1. ZnCdGaAl3O8 (space group R3m), under biaxial strain of +1.5% in the (0001) plane, other dimensions fixed: DFT-LDA conduction-band effective mass 0.29 m0
2. monoclinic LiYO2, +1.2% biaxial strain parallel to (001): vdW-DF-cx conduction-band effective mass 0.47 m0